With DFT-r2SCAN, we obtain for CsCr3Sb5 [Amm2] a largest atomic moment of 3.05 μB, a magnetisation of 0.00 T, a size of the spin polarisation at Fermi level of 0.0 % and a lead of parallel spins over the best other order of -171 meV per magnetic atom.